Simulation summary

When K2TeI4 (P4/mmm) is calculated with r2SCAN, of the electrons alone, at long wavelengths, the optical birefringence is 0.483 and the refractive index n is 1.998.
When InTl<sub>3</sub>BrCl<sub>3</sub> (R3m) is calculated with r2SCAN, of the electrons alone, the optical birefringence is 0.002 and the refractive index n is 2.366.
We ran r2SCAN, of the electrons alone, at long wavelengths on Hf3Cl10 (C2/m) and found that its optical birefringence is 0.884 and its refractive index n is 2.050.
When SbSeBr (Pnma) is calculated with r2SCAN, of the electrons alone, the optical birefringence is 0.710 and the refractive index n is 2.859.
When Tl2BaI4 (I4/mmm) is calculated with r2SCAN, of the electrons alone, the optical birefringence is 0.007 and the refractive index n is 2.313.
We ran r2SCAN, of the electrons alone, at long wavelengths on defect chalcopyrite HgGa2S4 (I-4) and found that its optical birefringence is 0.062 and its refractive index n is 2.480. Experimentally, HgGa2S4 (I-4) has a size of the birefringence of 0.06 (defect chalcopyrite, approximate) and a refractive index of 2.5 (at 1064 nm, along c, 298 K).
We ran r2SCAN, of the electrons alone, at long wavelengths on CuK<sub>2</sub>BAs<sub>2</sub> (C2/m) and found that its optical birefringence is 1.606 and its refractive index n is 2.639.
We ran r2SCAN, of the electrons alone, at long wavelengths on Sn<sub>2</sub>Hg<sub>3</sub>Cs<sub>2</sub>S<sub>8</sub> (P-1) and found that its optical birefringence is 0.175 and its refractive index n is 2.255.
We ran r2SCAN, of the electrons alone, at long wavelengths on Zn<sub>2</sub>NBr (Pna2<sub>1</sub>) and found that its optical birefringence is 0.064 and its refractive index n is 2.221.
We ran HSE06, of the electrons alone, at long wavelengths on MgI<sub>2</sub>O<sub>6</sub> (P2<sub>1</sub>) and found that its optical birefringence is 0.103 and its refractive index n is 1.767.
We ran r2SCAN, of the electrons alone, at long wavelengths on K3Cu3P2 (R-3m) and found that its optical birefringence is 0.525 and its refractive index n is 2.634.
We ran r2SCAN, of the electrons alone, at long wavelengths on tetragonal Pb<sub>2</sub>CsCl<sub>5</sub> and found that its optical birefringence is 0.235 and its refractive index n is 1.946.